When GeSiO4 [P21] (at 2 GPa) is calculated with r2SCAN meta-GGA, the calculated smallest direct gap is 5.236 eV. We ran HSE03 on a sheet of CaH4ZnO4 and found that its calculated smallest direct gap is 4.177 eV.